- monoclinic GaAl₂BN₄ in P2/m, monoclinic: MS0 hole mass (harmonic mean over directions) 0.609 m_e